Computed values

DFT-HSE06 gives an O vacancy–F complex in the interface region of Al$_{2}$O$_{3}$ on 4H-SiC(0001) (0.8 Å inside the amorphous Al$_{2}$O$_{3}$ layer from interface 1, which it forms with the Si face ((0001)) of 4H-SiC) (remark: one site in one model; includes a wider rearrangement of the stack; not checked against measurements) a ΔE$_{r}$ for passivation at E$_{F}$ = (E$_{c}$ + E$_{v}$)/2 of 4H-SiC (atoms exchanged with F$_{2}$ molecules, negative = exothermic) of -5.39 eV and a passivation reaction energy (negative if exothermic) from HF, releasing 1/2 H$_{2}$, Fermi level at mid-gap of 4H-SiC of -2.48 eV.
DFT-r2SCAN gives an N vacancy with added F near the SiO$_{2}$/GaN(1$\bar{1}$00) interface (located in GaN, interface 1 at a distance of 0.5 Å) (remark: one site in one model; includes a wider rearrangement of the stack; not checked against measurements) a ΔE$_{rxn}$ for passivation at E$_{F}$ = (E$_{C}$ + E$_{V}$)/2 of GaN (molecular F$_{2}$ reservoir, negative = exothermic) of -3.47 eV and a passivation reaction energy (negative if exothermic) from HF, releasing 1/2 H$_{2}$, Fermi level at mid-gap of GaN of -0.65 eV.